First-principles data

The etch step CHF3(g) → CF2 (near the surface, with no covalent bond to it) + F (on 2 Ga) + H (on 1 O) (CHF3 breaking its C-F bond) on adsorbate-free β-Ga$_2$O$_3$(010) (1.37 nm² slab model) was studied in r2SCAN+rVV10 (remark: other bonds change too; the surface is metastable, as it has a lower form; charges from the smooth valence density), where its net Bader charge on the Ga atom involved in the reaction at the transition state equals 1.92 e, its net Bader charge on the O atom involved in the reaction at the transition state equals -1.24 e, its net Bader charge on the C atom involved in the reaction at the transition state equals 1.42 e and its net Bader charge on the F atom involved in the reaction at the transition state equals -0.70 e.
subsurface interstitial O under the Ru/Si-terminated CsCl-type RuSi(110) surface (the most weakly bound atom of an adsorbed layer of 9.6 O atoms/nm² (7 per cell), with the others left on the surface, most stable site 2.15 to 4.3 Å deep) was studied in r2SCAN+rVV10 on rescaled rev-vdW-DF2 geometries (remark: the same calculation in rev-vdW-DF2 missed its lab check on pure metals; the layer reconstructs the surface, and other reconstructions may be lower; a whole plane shifted sideways, so it may depend on the slab's size; reference state: metastable, as a structure with another adatom moved lies lower), where its relative energy vs. surface O equals 3.33 eV.
the reaction N2H4* → 2 NH2* on Ru(0001) precovered with 1.3 hfac per nm² (1.59 nm² cell, hfac: hexafluoroacetylacetonate) was studied in harmonic transition-state theory on rev-vdW-DF2 (remark: this method missed its lab check on clean surfaces' barriers), where its log10(k$_1$/s⁻¹), forward step, T = 200 °C equals 7.8, its log10(k$_1$/s⁻¹), forward step, T = 300 °C equals 8.8, its log10(k$_1$/s⁻¹), forward step, T = 400 °C equals 9.5 and its log₁₀(k_−1/s⁻¹), reverse step, per site with θ = 1 for each reacting adsorbate, T = 300 °C equals -1.2.
A Ti atom occupying a Hf lattice site complexed with an O interstitial in polar orthorhombic hafnium(IV) oxide (Pca2$_1$) (charge +2, at a 3-fold site of O, C1 symmetry, local vibrational mode: the 2nd highest of 2, mainly a stretch of O-O) was studied in r²SCAN (remark: its lab check passed, but had no case like this), where its harmonic wavenumber shift Δν̃ of the doubly ¹⁸O-labeled defect relative to the ¹⁶O/¹⁶O defect equals -24.3 cm^-1 and its Δω$_{harm}$ (¹⁶O → ¹⁸O, one O at 1.48 Å from the defect O) equals -23.5 cm^-1.
CH$_3$CH$_2$CH$_2$* → CH$_3$CHCH$_2$* + H* over the clean Al-terminated D023-ZrAl$_3$(110) surface was studied in r2SCAN+rVV10//rev-vdW-DF2 (remark: the same calculation in rev-vdW-DF2 missed its lab check), where its intrinsic activation energy of the surface step, from the adsorbed reactant equals 1.05 eV.
The reaction Cl* + H* → HCl(g) (recombinative desorption) at neighbouring atoms of two dimers in one row (Ge-Cl and Ge-H) on otherwise clean Ge(001)-2×1, with one P atom as the first atom's partner in its dimer (2.56 nm² cell) was studied in r2SCAN+rVV10, where its d(Cl–H) at the TS (bond formed) equals 1.39 angstrom, its TS bond length of the Ge–H bond that is cleaved equals 2.17 angstrom, its TS bond length of the Ge–Cl bond that is cleaved equals 2.67 angstrom and its lower bound on ν$_{imag}$ at the transition state equals 151 cm^-1.
A C atom (in CHO2; bonded to H and 2 O) of reacted HCOOH (split into CHO2 (on La) and H (on O)) on bare h-La$_2$O$_3$(0001) (surface coverage 0.83 nm⁻²) was studied in PBEsol ΔSCF on r2SCAN+rVV10 geometries (remark: its lab check passed, but had no case like this; other products may be lower; a little less sure, as it converged slowly), where its C 1s core-level binding energy (CLBE, from the surface's pre-adsorption vacuum level, aligned to one measured peak) equals 292.93 eV.
An ordered monolayer of the carboxylic acid C12H25NO2 (R-COOH → RCOO* + ½ H2, R = 11-aminoundecyl) on bare Mo(110) surface (areal density 4.77 nm⁻², 1-molecule supercell) was studied in rev-vdW-DF2 (remark: this kind of calculation missed its lab check; a carboxylate has bent over, and binds through its carbon too), where its monolayer thickness (top atom of the uncoated surface to top atom of the molecules, excluding H) equals 14.3 angstrom.
GaN:Sn (P63mc, [Sn] = 1.2×10²¹ cm⁻³, 2.78% of N sites) (regularly spaced neutral dopants, constrained to the pristine r2SCAN cell, no SO coupling) was studied in LAK on r2SCAN geometries (remark: not checked against measurements), where its relative valence-band velocity after folding correction, at a hole filling of one per dopant equals 0.95, its spectral weight retained by the unfolded valence band at the level one hole per dopant would reach equals 71 %, its Sn character of the VB at the one-hole-per-dopant Fermi level equals 0.3 % and its undoped-host share of the valence band on the replaced atom at the Fermi level for one hole per dopant equals 2.1 %.
the gas-phase dissociation GaMe2(hmds) → GaMe2 + hmds (hmds: bis(trimethylsilyl)amido) was studied in B2GP-PLYP-D3(BJ)//ωB97X-D3(BJ) (remark: not checked against measurements), where its bond dissociation energy at 0 K equals 4.31 eV.
Within B3LYP-D4/C-PCM, the aqueous cleavage of the Si-O bond of Si((CH2)3NH2)(OH)2-OSiH3 (a cluster model of a low-k film or a silane's monolayer) by water (helped by H3PO4) (microsolvated by 3 extra waters, 1 mol/L etchant, associative route) (remark: this method missed its lab check) is found to have a Gibbs free energy increase at 25 °C between the two points that define the ωB97M-V barrier of 83.5 kJ mol⁻¹.
tungsten(IV) sulfide (WS$_2$) (P6$_3$/mmc) (2H structure, tensile strain applied along [2$\bar{1}$$\bar{1}$0], other strain components free to relax) was studied in r2SCAN+rVV10 (remark: the structure may change to another form before the highest stress), where its min. W-S distance at max. stress (neighbors defined at zero strain) equals 2.34 angstrom and its d$_{max}$(W–S) at peak stress over pairs that are neighbors at zero strain equals 2.53 angstrom.
the reaction of the HF$_2$⁻ anion with InF$_2$(H$_2$O)–OIn(OH)$_2$(H$_2$O) (model compound for In$_2$O$_3$) that cleaves the In–O linkage in water (explicit solvation by 3 further H2O, 1 mol dm⁻³ etchant, mechanism in which the metal first coordinates the new ligand) was studied in r2SCAN-D4/SMD//B3LYP-D4 (remark: this method missed its lab check; includes the metal's uptake of water; the metal may hold too few waters; forms with a further bridge, which can be much lower, were left out), where its ΔG‡ of TS4 (In–O bond scission) measured from the separated reactants at 25 °C equals -69.0 kJ mol⁻¹ and its relative free energy of the product complex (PC) at 25 °C, with the sum of the isolated reactants set to zero equals -89.2 kJ mol⁻¹.
Within optB86b-vdW, 5-layer WSe$_2$ with AbA BcB CaC AcA BaB stacking (stacking sequence read from the bottom up, capital letters denote anions) (remark: not checked against measurements; sensitive to the choice of valence shells) is found to have an interlayer E$_{bind}$ (per interface) of 24.99 meV Å⁻².
CH$_3$C(O)OOH + Si(OH)$_2$(CH$_3$)(OSiH$_3$) → CH$_3$COOH + Si(OH)$_2$(OCH$_3$)(OSiH$_3$) (in water) (in pure water, 1 M undissociated molecules, continuum solvation only) was studied in r2SCAN-D4/SMD//B3LYP-D4 (remark: checked against only a few measurements), where its ΔG at 25 °C equals -317.3 kJ mol⁻¹.
An Al atom occupying a Si lattice site complexed with Na at an interstitial site in α-quartz silicon(IV) oxide (charge +1, spin 1/2, about C1 symmetry, nucleus: Na with 6 O at 2.18 to 2.55 Å, part of the defect, 3.45 Å from the atom with the most spin) was studied in HSE (remark: HSE06, which gave the structure, may spread the hole too far), where its ²³Na nuclear quadrupole coupling constant equals -5.46 MHz, its EFG asymmetry parameter η equals 0.56 and its ∫(ρ↑ − ρ↓) dV over the atom's Voronoi cell equals 0.000 electrons.
The recoil ejection of Al from the surface of bare AlN(10-10) (kick along the outward normal to the Al atom, which has 4 Al-N bonds to the surface and lies 0.76 Å below the highest atom, 0.93 nm² cell at 0 K) was studied in r2SCAN+rVV10 on r2SCAN geometries (remark: not checked against measurements), where its energy to remove a neutral Al atom to infinity without relaxation equals 14.04 eV.
A recoiling B atom in BN (hexagonal BN structure, bonded to 3 N, 192-atom cell at 0 K, at r2SCAN+rVV10's lattice, kicked about 3° off [0001], 88° from pointing at a bonded neighbour, on a line that passes 0.2 Å from the N atom 3.2 Å ahead) was studied in r2SCAN molecular dynamics, where its max. PKA displacement (E$_{PKA}$ = 11.9 eV) equals 1.51 angstrom, its max. PKA displacement (E$_{PKA}$ = 14.3 eV) equals 1.73 angstrom, its max. PKA displacement (E$_{PKA}$ = 17.2 eV) equals 1.92 angstrom, its max. PKA displacement (E$_{PKA}$ = 20.6 eV) equals 2.07 angstrom, its max. PKA displacement (E$_{PKA}$ = 24.8 eV) equals 2.20 angstrom and its max. PKA displacement (E$_{PKA}$ = 29.7 eV) equals 2.30 angstrom.
Within transition-state theory on HSE06-D3(BJ)//r2SCAN+rVV10, the reaction GaCl3(g) + H* → GaCl2* + HCl(g) (exchange with a surface group; the two bonds swap partners) at a surface Ge atom on H-terminated Ge(111) (lateral cell area of 1.25 nm²) (remark: not checked against measurements) is found to have a common logarithm of the barrier-crossing frequency per free site, in s⁻¹, from the gas at 1 Torr and 300 °C of -1.2, a common logarithm of the barrier-crossing frequency per free site, in s⁻¹, from the gas at 1 Torr and 400 °C of -0.7, a common logarithm of the barrier-crossing frequency per free site, in s⁻¹, from the gas at 1 Torr and 500 °C of -0.2, a log10 k (s⁻¹) for barrier crossing from the adsorbed state, 300 °C of 2.7, a log10 k (s⁻¹) for barrier crossing from the adsorbed state, 400 °C of 4.2 and a log10 k (s⁻¹) for barrier crossing from the adsorbed state, 500 °C of 5.3.
InGaZnO$_4$ (R3m) containing 1.4×10²¹ cm⁻³ of P_In defects (11.1% of In sites) (crystal with Ga and Zn in separate layers, periodic array of neutral dopants, at the undoped r2SCAN lattice, lowest competing form, site symmetry 1) was studied in r²SCAN (remark: not checked against measurements), where its energy relative to the preferred form with site symmetry m equals 0.01 eV, its mean bond distance between the phosphorus atom and its first neighbours equals 2.229 angstrom, its smallest first-neighbour distance around phosphorus equals 1.688 angstrom, its longest P nearest-neighbor bond length equals 2.828 angstrom and its P offset from the regular lattice position equals 0.47 angstrom.
zb-AlN:Be,Sn with Be on 16.7% and Sn on 16.7% of cation sites (fully relaxed Al$_{32}$Be$_8$Sn$_8$N$_{48}$ supercell, one special quasi-random structure) was studied in r2SCAN+rVV10, where its cell volume per cation equals 21.28 Å^3.
Within ωB97X-D3(BJ), the gas-phase oxygen transfer Rh(acac)(cod) + N2O → RhO(acac)(cod) + N2 (acac: acetylacetonate, cod: 1,5-cyclooctadiene) (remark: spin-contaminated) is found to have an activation entropy at 298 K and 1 bar relative to the separated reactants on the singlet surface of -145.3 J/(mol K) and a zero-point energy of the singlet transition state relative to the separated reactants of -6.5 kJ mol⁻¹.
Na on B's site in cubic BAs (F-43m) (charge -2, Na relaxed off the site, like an interstitial beside a vacancy, no free-carrier scattering, 1e20 defects/cm³) was studied in HSE06 (partly with r2SCAN force constants) + T-matrix and Boltzmann transport (remark: the same calculation in r2SCAN missed its lab check on dopants that give free carriers; from a small supercell, whose images affect the defect strongly; rough, as a distortion around the defect is nearly unstable), where its thermal conductivity (lattice part, 200 K) equals 128 W/(m K), its thermal conductivity (lattice part, 400 K) equals 81.7 W/(m K) and its thermal conductivity (lattice part, 600 K) equals 66.3 W/(m K).
gaseous MoCl(CO) (name: carbonylchloromolybdenum) was studied in G0W0@ωB97X-D3(BJ)//ωB97X-D3(BJ) (remark: not checked against measurements), where its binding energy of occupied level 1, counted from the highest, with levels of like energy grouped equals 8.6 eV, its binding energy of occupied level 2, counted from the highest, with levels of like energy grouped equals 8.9 eV, its binding energy of occupied level 3, counted from the highest, with levels of like energy grouped equals 9.4 eV, its binding energy of occupied level 4, counted from the highest, with levels of like energy grouped equals 11.0 eV, its binding energy of occupied level 5, counted from the highest, with levels of like energy grouped equals 11.6 eV and its binding energy of occupied level 6, counted from the highest, with levels of like energy grouped equals 12.0 eV.